First-principles data

When AlHI adsorbed on the Al-terminated RuAl(100) surface is calculated with rev-vdW-DF2, the net QTAIM charge on the adsorbate is -1.02 e, the work function shift on adsorption at 1 adsorbate per 1.07 nm² is 0.63 eV and the top harmonic vibrational frequency of the adsorbed species is 1306 cm-1.